Computed values

Task: estimate the r²SCAN result for Cl substituting for Si at the Σ5 (310)[001] symmetric tilt grain boundary in fluorite NiSi2 (substituting on the most open Si site, one solute atom per 0.92 nm²) (remark: not checked against measurements).
Answer: solute binding energy relative to a substitutional site in bulk NiSi2, negative if bound -1.34 eV

Q: What does HISS give for an N vacancy with added F near the interface of SiO2 on the polar faces of GaN (1.3 Å into the GaN from interface 1, the Ga face, (0001), of GaN against SiO2) (remark: one site in one model; the defect moves or rebonds away from this site; its depth differs with its charge; not checked against measurements)?
A: The energy required to remove the F atom to a free neutral atom at fixed defect charge +1 is 4.09 eV.

Q: What does rev-vdW-DF2 on r2SCAN+rVV10 geometries give for the reaction Si-N + HF → Si-F + H-N of one molecule with one Si-N bond in SiOCN (amorphous, 11 at% H, model formula Si40O40N18C10H14) (mean over 3 typical bonds) (remark: the same calculation in r2SCAN+rVV10 missed its lab check on reaction energies; the glass is a bond-switching model; at some sites the attacked bond doesn't fully break)?
A: The energy change on reaction, starting from the free gas and the gas-free glass (negative when favoured) is 0.47 eV.

Q: What does PBEsol give for tin as a solute on the (100) face of copper (No. 225) (unreconstructed, with the step along [011], on the vicinal (9 -1 1) surface with terraces 11.4 Å wide, one Sn per 7.6 Å of step, with Sn in place of a top-layer Cu atom in the terrace's middle)?
A: The vertical distance above the unrelaxed terrace plane is 0.52 Å and the shortest Sn-Cu interatomic distance is 2.62 Å.

Task: estimate the r2SCAN + dilute-defect thermodynamics result for vanadium on the silicon site in vanadium disilicide (No. 180) (remark: not checked against measurements).
Answer: low-temperature effective formation energy at exact stoichiometry 2.11 eV

Q: What does HSE06 give for Mo on Se's site in free-standing monolayer 2H-MoSe2 (remark: may be a broken-symmetry spin state; such sites, shapes and spins missed their lab check)?
A: The overall spin moment when the charge is -1 is 3 μ_B.

Q: What does LAK on r2SCAN geometries give for a Zn atom (neighbours O at 1.95, 1.99, 2.01 and 2.06 Å; H at 1.86 Å; nearest metal Zn at 2.85 Å; 1.86 Å from the defect) at interstitial H (charge -1; as H on metal; nearest metals Zn at 1.9 Å, In at 2.0 Å, In at 2.2 Å, Zn at 3.2 Å and Ga at 3.3 Å) in In-Ga-Zn oxide (amorphous, 5:1:6 metal atomic ratio) (remark: such values missed their lab check; a learned potential made the glass; usually not the lowest form at this charge)?
A: The C_Q (e²qQ/h) of ⁶⁷Zn is -14.2 MHz and the asymmetry parameter η of the electric field gradient tensor is 0.52.

Q: What does PBEsol ΔSCF on r2SCAN geometries give for S_O in rock-salt magnesium oxide (charge 0, atom: O with 6 Mg at 1.97 to 2.13 Å, 4.2 Å from the defect) (remark: such values missed their lab check)?
A: The O 1s XPS chemical shift relative to the defect-free host is 0.16 eV.

Q: What does transition-state theory on ωB97M-V//r2SCAN+rVV10 give for the reaction [C7H17NO2Si]H* + Ru(EtCp)2 → [C7H17NO2Si]Ru(EtCp)* + EtCpH (Ru(EtCp)2 = bis(ethylcyclopentadienyl)ruthenium) at a full inhibitor layer of (3-aminopropyl)triethoxysilane (bound by APTES + H* → SiC7H18NO2* + C2H6O; 1.4 per nm²) on a-SiO2 with a surface OH coverage of 4.1 per nm² (1.45 nm² cell, gas at 10 Pa) (remark: not checked against measurements; an unconfirmed saddle; one patch of a glass that a learned potential made; the separated products may be too high; the slab has a lower form; with estimated vibrations)?
A: The base-10 logarithm of the per-site net rate in s⁻¹ at 150 °C, assuming no competing reactions is -30.4, the base-10 logarithm of the per-site net rate in s⁻¹ at 250 °C, assuming no competing reactions is -24.9 and the base-10 logarithm of the per-site net rate in s⁻¹ at 350 °C, assuming no competing reactions is -21.4.

Q: What does ωB97X-D3(BJ) give for gaseous WHF4⁺ (singlet, cation of: tetrafluorohydridotungsten)?
A: The Hirshfeld charge of the tungsten atom is 1.20 e, the Hirshfeld charge of the hydrogen atom is 0.05 e, the Hirshfeld q_min(F) is -0.07 e and the Hirshfeld charge of the most positive fluorine atom is -0.05 e.

Q: What does CCSD(T) with measured sublimation enthalpies and rev-vdW-DF2's formation energy of the solid give for the reaction TiBr4(g) + SiCl4(g) + 4 H2(g) → TiSi(s) + 4 HBr(g) + 4 HCl(g)?
A: The change in enthalpy on reaction, ΔH, at 298 K is 5.67 eV.

Q: What does r2SCAN-D4//ωB97X-D3(BJ) give for the gas-phase addition MoO2Br2 + Si2H6 → MoO(SiH3O)(SiH3)Br2 (remark: not checked against measurements)?
A: The enthalpy of reaction at 298 K is -44.4 kJ mol⁻¹.

Task: estimate the ωB97M-V/C-PCM//B3LYP-D4 result for the aqueous cleavage of the Si-F bond of Si(OSiH3)2(OH)-F (a cluster model of fluorinated SiO2) by water (3 further explicit waters, in pure water, associative path) (remark: this method missed its lab check).
Answer: Gibbs free energy barrier at 25 °C (largest rise from the reactants or any preceding minimum) 76.2 kJ mol⁻¹ and log₁₀(k_TST/s⁻¹) per bond (pure H₂O, 25 °C) -0.6

Q: What does r2SCAN on r2SCAN+rVV10 geometries give for a C atom (in C4H10Al; bonded to 2 H, C and Al) of reacted AlEt3 (split into C4H10Al (on Mo) and C2H5 (on Mo)) on clean Mo(110) (coverage 0.89 per nm²) (remark: other products may be lower)?
A: The Q_Bader of C (ground state) is -0.61 e, the QTAIM charge of C in the presence of the core hole, including the hole's charge is -1.28 e and the change in adsorbate Bader electron population from the ground state to the core-hole state (overestimates electron transfer) is 0.78.

Q: What does r2SCAN+rVV10 give for a free-standing (100) film of 3 cation layers cut from rutile (P42/mnm) TiO2 (bare) (remark: the same calculation in HSE06 missed its lab check; the k-mesh can miss a band edge)?
A: The average bulk-referenced IP of the two surfaces is 7.79 eV.

Task: estimate the LDA result for wurtzite-type Zn0.67Mg0.33O containing Sn at 2.08% of cation sites and charge-balancing cation vacancies at 2.08% of cation sites (stress-free, one quasi-random Zn30Mg16SnO48 cell, uniform polarization reversal through the layered hexagonal structure) (remark: not checked against measurements).
Answer: polarization reversal barrier 25.8 meV per formula unit, ΔE(reversed − initial), same dopant site occupancy 2.7 meV per formula unit and P_s = ΔP/2 along the c axis 75.2 μC/cm²

Q: What does HSE06 give for the C-on-Si substitutional center near the interface of SiO2 with the polar basal planes of 4H-SiC (5.8 Å into the 4H-SiC from interface 1, the Si face, (0001), of 4H-SiC against SiO2, at a site bonded to 4 C) (remark: one site in one model; one charge is only metastable; this method missed its lab check)?
A: The thermodynamic transition level ε(+1/0) relative to the 4H-SiC valence band maximum is -0.19 eV, the E_C − ε(+1/0) of 4H-SiC is 3.33 eV, the (+1/0) charge transition level above the a-SiO2 VBM is 1.90 eV and the conduction band minimum of amorphous SiO2 minus the (+1/0) charge transition level is 5.58 eV.

Task: estimate the PW6B95-D3(BJ)//ωB97X-D3(BJ) result for the reactant complex of the gas-phase insertion MoCl5 + SiF2 → Mo(SiClF2)Cl4 (doublet) (remark: not checked against measurements).
Answer: 298 K enthalpy referenced to the isolated reactants -31.2 kJ mol⁻¹

Q: What does transition-state theory on ωB97M-V//r2SCAN+rVV10 give for MoO2Cl2 adsorbed on a full inhibitor layer of butanethiol (bound by BuSH + OH* → C4H9S* + H2O; 3.1 per nm²) on a-Ta2O5 with a surface OH coverage of 4.7 per nm² (1.27 nm² cell) (remark: not checked against measurements; one patch of a glass that a learned potential made; the slab has a lower form; with estimated vibrations)?
A: The activation energy for molecular desorption from the Arrhenius equation at 400 °C is 1.00 eV, the log10 of the molecular desorption rate constant in s⁻¹ at 250 °C is 9.2, the log10 of the molecular desorption rate constant in s⁻¹ at 400 °C is 11.4 and the log10 of the molecular desorption rate constant in s⁻¹ at 550 °C is 12.7.

Task: estimate the r2SCAN ΔSCF on r2SCAN+rVV10 geometries result for a C atom (bonded to 3 H and Al, and to Al of the surface) of intact adsorbed AlMe2Cl on bare, unpassivated (10-10) AlN (coverage 1.08 per nm²) (remark: its lab check passed, but had no case like this; at best metastable, as a reacted form is lower).
Answer: C 1s core ionization energy (relative to the vacuum level of the surface with no adsorbate, calibrated using one experimental peak) 289.30 eV

Task: estimate the RPBE on rescaled r2SCAN geometries result for the V_Rh–N complex in rhodium silicide (No. 62) (N next to 3 Si and 1 Rh, including the vacancy's formation, N taken from NH3 with release of H2, removed Rh referred to the pure element) (remark: not checked against measurements).
Answer: solution energy without ZPE correction 3.93 eV and E_sol incl. r2SCAN ZPE 3.53 eV

Q: What does r²SCAN give for P solute atom at the [0001]-tilt Σ7 (21-30) symmetric GB in hexagonal close-packed Ru (one solute atom per 0.61 nm²) (remark: only its sign was checked against measurements; the host has moments that may be an artifact)?
A: The solute-induced change in the work of separation per solute atom in the Rice-Wang model, lowest-energy site on either fracture surface (negative = embrittling) is -1.08 eV and the solute-induced change in work of separation, with the solute at its most stable site on either fracture surface is -0.28 J/m².

Q: What does PBEsol give for NbOI2-type monolayer NbOI2 (at +2% biaxial strain, relaxed from a polar start) (remark: not checked against measurements)?
A: The 2D stress along the metal-oxygen chain axis (positive if tensile) is 1.67 N/m and the 2D stress along the halogen-bridged axis (positive if tensile) is 1.37 N/m.

Task: estimate the r2SCAN on HSE06 geometries result for the (H_i–B_Si) defect complex in beta-silicon nitride (charge -1, spin 1/2, about C1 symmetry, nucleus: Si with 4 N at 1.73 to 1.74 Å, 2.79 Å from the atom with the most spin) (remark: this charge is never the stable one; the isotropic part lacks core polarization).
Answer: Fermi-contact hyperfine coupling a for silicon-29 -2.51 MHz and A_dip(²⁹Si) (A∥ = A_iso + 2A_dip) -0.49 MHz

Task: estimate the r²SCAN result for the Σ35 (513)[11-2] symmetric tilt grain boundary in fcc Ir (remark: not checked against measurements).
Answer: work of separation 4.82 J/m²

Q: What does ωB97X-D3(BJ) give for gaseous Rh(OMe)3⁻ (doublet, anion of: trimethoxorhodium)?
A: The vibrational zero-point energy is 3.353 eV.

Q: What does r2SCAN+rVV10 give for NMe3 adsorbed on bare RuO2(110) (coverage 0.85 per nm², intact) (remark: the slab's magnetism is unchecked; the slab's magnetism is probably much exaggerated)?
A: The net charge of the adsorbed species by Bader partitioning is 0.22 e, the change in work function on adsorption (ΔΦ) is -0.89 eV and the absolute net spin population of the adsorbate from Hirshfeld analysis is 0.00 μ_B.

Task: estimate the transition-state theory on r2SCAN+rVV10 result for the reaction [C6H13S]* + HfCp(NMe2)3 → NMe2* + [C6H13S]Hf(C5H5)(NMe2)2 (HfCp(NMe2)3 = (cyclopentadienyl)tris(dimethylamido)hafnium) at a full inhibitor layer of hexanethiol (bound by HexSH + OH* → C6H13S* + H2O; 4.2 per nm²), less one molecule per cell, on a-HfO2 with a surface OH coverage of 6.7 per nm² (1.19 nm² cell, gas at 10 Pa) (remark: not checked against measurements; from a constrained structure, not a true saddle; one patch of a glass that a learned potential made; with estimated vibrations).
Answer: base-10 logarithm of the per-site net rate in s⁻¹ at 150 °C, assuming no competing reactions -16.2, base-10 logarithm of the per-site net rate in s⁻¹ at 250 °C, assuming no competing reactions -14.5 and base-10 logarithm of the per-site net rate in s⁻¹ at 350 °C, assuming no competing reactions -13.3

Q: What does B3LYP-D4/C-PCM give for the first TS of Si-N bond scission by H2SO4 in aqueous solution (Si(NH2)2F-NHSiH3 cluster model of silicon nitride) (3 further explicit waters, etchant at 1 mol/L, its parts already together, associative path; at this point: Si-O forms)?
A: The length of the Si–N bond to the leaving group is 1.683 Å, the magnitude of the unstable-mode frequency is 59 cm⁻¹, the internuclear distance of the nascent Si–O bond is 2.958 Å and the attack angle relative to the bond to the leaving group is 80 °.

Q: What does r²SCAN give for co-substituted antipolar Pbca-ZrO2 with Al at a cation fraction of 6.25% and F at an anion fraction of 3.12% (stress-free, one quasi-random Zr30Al2O62F2 cell) (remark: not checked against measurements)?
A: The shortest lattice parameter of the pseudocubic cell is 5.034 Å, the b_pc (a_pc ≤ b_pc ≤ c_pc) is 5.088 Å and the largest of the three pseudocubic cell lengths is 5.234 Å.

Task: estimate the ωB97M-V//ωB97X-D3(BJ) result for gaseous RuOI2 (name: diiodooxoruthenium) (remark: a ground state's spin is unsure).
Answer: I 5p contribution to the hole orbital after ionisation without geometry relaxation 68 %, Ru 4d contribution to the hole orbital after ionisation without geometry relaxation 32 % and root-mean-square radius of the orbital emptied on vertical ionisation 2.3 Å

Q: What does ωB97M-V//ωB97X-D3(BJ) give for the gas-phase dissociative ionization e⁻ + Si(NMe2)3(OMe) → Si(NMe2)2(OMe) + NMe2⁺ + 2 e⁻ (remark: not checked against measurements; a ground state's spin is unsure; the ion is taken intact, though it has a lower isomer)?
A: The thermodynamic energy threshold E_thr at 0 K is 13.20 eV.